Computed values

Formula	Space group	Theory	Result
hexagonal Ce9Ni26P12	P-6m2	DFT-r2SCAN	plasma frequency 1.07 eV; Fermi-surface rms average of vF 0.90 ×10⁵ m/s; interconnect figure of merit ρλ 42.5 ×10⁻¹⁶ Ω m²; lowest plasma frequency ωp 0.57 eV; plasma frequency along the direction where it is highest 1.67 eV; resistivity scaling figure of merit ρλ for the best axis 18.2 ×10⁻¹⁶ Ω m²
tetragonal KSn	I41/acd	DFT-r2SCAN	average Bader charge of K 0.75 e; average Bader charge of Sn -0.75 e
inverse spinel MgIn2O4	Imma	DFT-r2SCAN	energy separation between the two highest valence bands 0.00 eV
orthorhombic Zr2Rh2Ga	Immm	DFT-r2SCAN	4d-projected local density of states at the Fermi level per eV per zirconium atom 1.15; 4d-projected local density of states at the Fermi level per eV per rhodium atom 0.35; 4s-projected local density of states at the Fermi level per eV per gallium atom 0.050; 4p-projected local density of states at the Fermi level per eV per gallium atom 0.46
monoclinic Ag2TaF8	C2/m	r2SCAN+rVV10	elastic constant C44 5.2 GPa; elastic constant C55 16.0 GPa; elastic constant C66 0.7 GPa; elastic constant C15 -10.3 GPa; elastic constant C25 -0.1 GPa; elastic constant C35 -21.5 GPa
triclinic C2H7N9O3	P-1	r2SCAN+rVV10	shortest H–O bond length 0.98 angstrom; shortest H–N bond length 1.03 angstrom; shortest O–N bond length 1.28 angstrom; NN N–N separation 1.29 angstrom; shortest C–N bond length 1.33 angstrom
trigonal Ba3Au4Zn2Al2	P-3m1	DFT-r2SCAN	volume-normalized absorption cross section of a small nanosphere in water (400–700 nm) 25 μm²/μm³; volume-normalized absorption cross section of a small nanosphere in water (700–1350 nm) 6.7 μm²/μm³
orthorhombic AgF3	Pnma	DFT-HSE06	calculated bandgap energy 2.08 eV
hexagonal BaAg3Ga2	P6/mmm	DFT-r2SCAN	imaginary part of the interband dielectric function at 3 eV 5.0; imaginary part of the interband dielectric function at 5 eV 4.6
monoclinic Sr4AuIn	C2/c	DFT-r2SCAN	shortest Sr–Au bond length 3.22 angstrom; shortest Sr–In bond length 3.45 angstrom
tetragonal RuNbO4	I41md	DFT-r2SCAN	Pugh's ductility index (B/G) 2.49; longitudinal speed of sound 7.74 km/s; sound velocity vT (shear mode) 3.96 km/s; average sound velocity 4.43 km/s; Debye temperature θD 590 K; glass limit of κ_lat 1.7 W/m·K
rhombohedral Fr2GeTe3O12	R-3m	DFT-r2SCAN	number of 5p electrons per tellurium atom in filled states 1.3; Te 5p-band center vs. VBM (occupied states) -5.89 eV; number of 2p electrons per oxygen atom in filled states 5.0; O 2p-band center vs. VBM (occupied states) -2.46 eV
tetragonal NiRhPdSn	I-4m2	DFT-r2SCAN	largest spin magnetic moment in an atom-centered sphere 0.79 μ_B
tetragonal Sr3Co2O4Cl2	I4/mmm	r2SCAN+U shifted to the HSE06 gap	direct-transition absorption onset at α = 1 × 10⁴ cm⁻¹ 3.33 eV; calculated E_onset − Eg 0.42 eV; direct-transition absorption onset at α = 10 × 10⁴ cm⁻¹ 4.48 eV; absorption coefficient at 589 nm from direct transitions 0.00 per μm; ideal solar cell efficiency η (thickness L = 0.5 μm, direct absorption) 1.7 %
orthorhombic Li4TiO4	Cmcm	DFT-r2SCAN	mean atoms-in-molecules (AIM) basin volume for Li 3.0 Å^3; mean atoms-in-molecules (AIM) basin volume for Ti 8.2 Å^3; mean atoms-in-molecules (AIM) basin volume for O 17.2 Å^3
rhombohedral Ce5Y3N8	R-3m	DFT-r2SCAN	number of 5d electrons per cerium atom in filled states 1.6; EF-referenced center of mass of the occupied Ce 5d partial DOS -3.02 eV; number of 4f electrons per cerium atom in filled states 1.0; EF-referenced center of mass of the occupied Ce 4f partial DOS -1.06 eV; number of 4d electrons per yttrium atom in filled states 1.4; EF-referenced center of mass of the occupied Y 4d partial DOS -2.85 eV